Computed values

* ordered AlSb0.5As0.5 (P-4m2, tetragonal), cobalt interstitial (Co(i)), ordered alloy: r²SCAN+rVV10 nearest-neighbor Co-Al distance (charge state +1) 2.65 Å
* zirconium(III) nitride (Fm-3m, cubic), interstitial sulfur diffusion, resting state: S_N + kicked-out N, values at the highest TS for 3D diffusion, S coordination: 4 N + 4 Zr, off-lattice host N: r2SCAN meta-GGA S Bader charge -1.04 e, S Bader volume 14.9 Å^3
* a-InGaZnO (In:Ga:Zn = 1:3:2), Ga atom (bonded to 4 O; 3.82 Å from the defect) at an O vacancy with one H 3.6 Å away (charge -1; as H on metal; the missing O was bonded to 1 Ga and 3 Zn; the metals nearest to the vacant site are Zn at 1.2 Å, Ga at 1.6 Å, Zn at 2.4 Å, Ga at 3.0 Å and Ga at 3.5 Å): LAK on r²SCAN geometries (remark: such values missed their lab check; a learned potential made the glass; metals trap two of the electrons, and in HSE06 such forms are almost never as stable as charge +1; the sign means little, as η is near 1) ⁷¹Ga quadrupole coupling C_Q (eQV_zz/h) -14.2 MHz
* initially bare α-quartz SiO2(0001), closed by siloxane bridges, after replacing 7.0 O per nm² by S, lateral cell area of 1.44 nm²: rev-vdW-DF2//r²SCAN+rVV10 shift of the vacuum level from the unmodified surface, relative to the potential deep in the slab -0.04 eV
* Al3Ir (P63/mmc), free-standing 0.45 nm diameter [0001] nanowire, 8 atoms per repeat, as Al6Ir2: PBEsol on rescaled r²SCAN geometries (remark: this method missed its lab check on elements' work functions; partly reconstructed from the ideal cut; run without spin, though it may be magnetic) work function 4.16 eV
* zinc blende aluminium arsenide (F-43m, cubic), pair made of arsenic-site tellurium and arsenic-site carbon (Te(As)–C(As)), charge 0, Cs symmetry, local vibrational mode: the 3rd highest of 13 found about its light atoms, mainly a stretch of Al-C: PBEsol at r²SCAN's lattice (remark: further local modes may be missing) harmonic mode frequency ω (64-site supercell, Brillouin zone sampled at one point) 610 1/cm
* monoclinic HfO2 (P21/c), C on O's site next to Ca on Hf's site, charge -1, spin 1/2, on the O site with 3 Hf at a mean 2.08 Å, about C1 symmetry, nucleus: Hf with 7 O at 2.04 to 2.23 Å, 3.11 Å from the atom with the most spin: HSE06 hybrid DFT (remark: the isotropic part lacks core polarization) ¹⁷⁷Hf HFC principal value A_ii (lowest in magnitude) 22.9 MHz, hafnium-177 hyperfine interaction tensor eigenvalue with the middle absolute value 23.4 MHz, ¹⁷⁷Hf principal hyperfine coupling constant (largest in magnitude) 28.3 MHz
* gas-phase reaction Lu(OMe)3 → Lu(OMe)2 + OMe: a collision-limit estimate on CCSD(T)//PBE0-D3(BJ) (remark: not checked against measurements) log10 of the upper limit to the high-pressure-limit rate constant (s⁻¹) at 200 °C -30.7, log10 of the upper limit to the high-pressure-limit rate constant (s⁻¹) at 300 °C -22.1, log10 of the upper limit to the high-pressure-limit rate constant (s⁻¹) at 400 °C -16.0